First-principles data

Formula & Symmetry & System & experiment & Functional & Remark & Result \\
\hline
Co8Pt3 & C2/m & (100) surface, 3.9 Å film & - & DFT-PBEsol & - & DOS near E$_{F}$ (about ±0.2 eV) 1.385 states/eV per atom; DOS spin polarization near E$_{F}$ -75.80 %; maximum spin magnetic moment on a single atom 2.018 μ_B \\
CsBi$_{2}$F$_{7}$ & No. 65 & - & - & DFT-PBEsol & - & formation energy from the elements -2.53 eV per atom \\
Ni$_{3}$InSn$_{5}$ & No. 191 & neutral V$_\text{Sn}$ center (next to 6 Ni), relative to the pure elements, supercell of 27 atoms & - & SOGGA11 & doubtful: it includes the strain energy of another functional's geometry & E$_{f}$ 2.47 eV \\
Ti$_{4}$As$_{3}$ & No. 220 & - & - & HISS & - & DOS near E$_{F}$ (about ±0.4 eV) 0.569 states/eV per atom \\
Ba2RhNi & R3m & - & - & DFT-r2SCAN & - & DOS near E$_{F}$ (about ±0.4 eV) 0.795 states/eV per atom; DOS spin polarization near E$_{F}$ -1.26 %; maximum spin magnetic moment on a single atom 0.073 μ_B \\
(010)-oriented TlF surface & No. 59 & 13.3 Å slab & - & DFT-HSE06 & - & average distance from each atom to its closest neighbor 2.492 Å; vertical distance between the film's topmost and bottommost nuclei 10.82 Å; closest atom–atom distance 2.458 Å \\
(110)-oriented ordered Ta$_{0.2}$Nb$_{0.8}$Mo surface & No. 123 & 9.0 Å slab & - & BEEF-vdW & doubtful: it includes the strain energy of another functional's geometry & surface formation energy 2.68 J m⁻² \\
(100)-oriented ordered Ge$_{0.5}$Si$_{0.5}$C surface & No. 40 & 5.3 Å slab & - & rMS-RPBEl & doubtful: it includes the strain energy of another functional's geometry & surface formation energy 0.36 J m⁻² \\
Si8Ge5Sn3 & P3m1 & neutral Ge vacancy (site 5 of 5), 64-atom cell & - & DFT-PBEsol & doubtful & net μ$_{spin}$ per cell 0.454 μ_B; maximum spin magnetic moment on a single atom 0.086 μ_B \\
ScZn2Ga2 & I4/mmm & (100) surface, 7.8 Å film & - & r2SCAN+rVV10 & - & work function φ 4.42 eV \\
(110)-oriented Co$_{2}$C surface & No. 58 & 9.1 Å slab & - & DFT-PBEsol & - & work function φ 4.42 eV \\
Ti5VC3N3 & Pm & Cl substituting for N (next to 5 Ti and 1 V), 1 in 6 & - & DFT-r2SCAN & doubtful & ΔE$_{sub}$ 3.06 eV \\
Zr2VN2 & C2/m & - & - & r2SCAN+rVV10 & doubtful: it includes the strain energy of another functional's geometry & formation energy from the elements -1.62 eV per atom \\
Sc2InAlN4 & P4/mmm & (110) surface, 11.1 Å film & - & DFT-r2SCAN & - & ionization potential 3.98 eV \\
4H-AgI & - & - & AgI (phase not stated): electron mass 0.53 m_e (weighted average over directions) & DFT-r2SCAN & - & CBM effective mass 0.25 m₀ \\
Hf$_{3}$Nb$_{2}$C$_{3}$N$_{2}$ & No. 139 & - & - & DFT-r2SCAN & - & DOS near E$_{F}$ (about ±0.2 eV) 0.311 states/eV per atom \\
(001)-oriented Pt$_{5}$Ni$_{4}$ surface & No. 12 & 7.6 Å slab & - & DFT-HSE06 & - & DOS near E$_{F}$ (about ±0.2 eV) 0.376 states/eV per atom; DOS spin polarization near E$_{F}$ -33.21 %; maximum spin magnetic moment on a single atom 1.349 μ_B \\
(110)-oriented HfTiNbSi$_{6}$ surface & No. 44 & 9.1 Å slab & - & DFT-HSE06 & - & calculated band-gap energy 0.00 eV \\
LuSc3Nb4Si4 & I4mm & - & - & DFT-r2SCAN & - & DOS near E$_{F}$ (about ±0.4 eV) 0.720 states/eV per atom \\
ZrPt$_{2}$S$_{6}$ & No. 12 & - & - & SevenNet-l3i5+D3(BJ) (machine-learned potential) & - & volume 18.9 Å³/atom \\
(010)-oriented Ga$_{3}$Al$_{2}$As$_{3}$Sb$_{2}$ surface & No. 8 & 6.2 Å slab & - & DFT-HSE06 & - & ionization potential 5.35 eV \\
LaPdAs & Cmcm & - & - & DFT-HSE06 & - & volume 22.3 Å³/atom \\
(11$\bar{2}$0)-oriented Ag$_{3}$Cu surface & No. 187 & 7.0 Å slab & - & DFT-r2SCAN & doubtful: the cells may differ in a second way, such as a distortion that only some of them made, so their differences needn't come from the stated change & DOS near E$_{F}$ (about ±0.2 eV) 0.300 states/eV per atom \\
(110)-oriented Ti$_{2}$NbRu$_{3}$ surface & No. 123 & 8.7 Å slab & - & DFT-r2SCAN & - & calculated band-gap energy 0.00 eV \\